the bands' velocities (r²SCAN, with PBEsol's spin-orbit correction) run on Pt3Ag4 (R-3m), spin-orbit: if heavy finished: r²SCAN intraband plasma frequency with spin-orbit coupling correction, if any = 6.18 eV